When Al₃PAs₂ (I4̄m2) is calculated with PET-OMat-S (machine-learned potential), the bulk modulus is 72 GPa.

We ran PBEsol on Nb₄B₂SnAs (P6̄m2) and found that its bulk modulus is 182 GPa.

When cubic double perovskite strontium aluminum tantalate (10 GPa) is calculated with PBEsol, the bulk modulus is 227 GPa.

When Lu₃Pd₆Ag₂Au (C2/m) is calculated with PET-OMat-S (machine-learned potential), the bulk modulus is 122 GPa.

We ran PET-OMAD-S (machine-learned potential) on Cs₂CaCdP₂ (P4̄m2) and found that its bulk modulus is 24 GPa.

We ran N12 on MgY₂Ag (Fm3̄m) and found that its bulk modulus is 50 GPa.

When ordered Si₁.₅Ge₀.₅C (Imm2) is calculated with MACE-MPA-0 (machine-learned potential), the bulk modulus is 154 GPa.

We ran HSE06 on PtAl₄Si (P4/mmm) and found that its bulk modulus is 114 GPa.